MgAuSb [I-4m2], neutral Mg-site vacancy (V_Mg), biaxially strained by -2% in the (001) plane, cell of 24 atoms by HSE12 → density of states within about 0.4 eV of the Fermi energy 0.135 states/eV per atom
MnP-type nickel monosilicide [Pnma], neutral Si-on-Ni antisite (Si_Ni), supercell of 32 atoms by DFT (r2SCAN) → density of states within about 0.4 eV of the Fermi energy 0.319 states/eV per atom
V4AuSiC2 [P-6m2], neutral vanadium-on-Au antisite, supercell of 32 atoms by optB88-vdW → density of states within about 0.4 eV of the Fermi energy 0.733 states/eV per atom
ScCoFeSi2 [I-4m2] by OFR2 → density of states within about 0.4 eV of the Fermi energy 0.584 states/eV per atom
Y2Pt [Pnma], Ni substituting for Pt, 1 in 8 by DFT-LDA → density of states within about 0.4 eV of the Fermi energy 0.953 states/eV per atom
CoTl2GeO6 [R3], Pb substituting for Tl (Pb_Tl) (site 2 of 2), on 1 of 8 sublattice sites by DFT (PBEsol) (remark: doubtful: two programs disagree under PBEsol) → density of states within about 0.4 eV of the Fermi energy 0.367 states/eV per atom, spin polarisation of the electronic states near the Fermi level -79.07 %, M_tot per cell 13.05 Bohr magnetons
Ru2B3 [P63/mmc], Ag substituting for Ru (Ag_Ru), on 1 of 16 sublattice sites by BEEF-vdW → density of states within about 0.4 eV of the Fermi energy 0.251 states/eV per atom
VCuAl [I4mm], neutral interstitial H (H_i), supercell of 27 atoms by DFT-LDA → density of states within about 0.4 eV of the Fermi energy 0.548 states/eV per atom